Calculated properties

According to HSE, the (210) face of B1 RbF (outermost layer half a plane of RbF, subsurface RbF, from the bulk band edges) has a conduction band minimum below the vacuum level of -0.41 eV. According to r²SCAN, the (10-10) surface of ZnO in P63mc (ending in ZnO over Zn2O2, from the bulk band edges) has a conduction band minimum below the vacuum level of 4.84 eV. When ZnO (phase not stated) is measured, the electron affinity is 4.1 eV (from conduction band level relative to vacuum). At the HSE level, the (010) face of Ge₂SiS₄ in No. 14 (outermost layer S, subsurface 2 S, from the bulk band edges) shows a conduction band minimum below the vacuum level of 3.41 eV. According to r2SCAN+rVV10, the (001) surface of In2TeS2 in I41md (ending in half a plane of In over Te, from the bulk band edges) has a conduction band minimum below the vacuum level of 3.53 eV. According to HSE, the (001) face of SmMg₂H₇ in No. 92 (outermost layer H, subsurface half a plane of H, Mg and SmH₃, from the bulk band edges) (remark: 4f levels left out) has a conduction band minimum below the vacuum level of 3.07 eV. According to HSE, the (110) face of Cu₂MgSiTeSe₃ in No. 8 (outermost layer half a plane of Mg, subsurface Te, from the bulk band edges) has a conduction band minimum below the vacuum level of 3.93 eV. At the r²SCAN level, the (100) surface of CaMgSi in Pnma (ending in Ca over Mg, from the bulk band edges) shows a conduction band minimum below the vacuum level of 1.86 eV. At the r2SCAN+U+rVV10 level, the (10-11) surface of Rb3W2Cl9 in P63/mmc (ending in Cl over Rb, from the bulk band edges) shows a conduction band minimum below the vacuum level of 1.96 eV.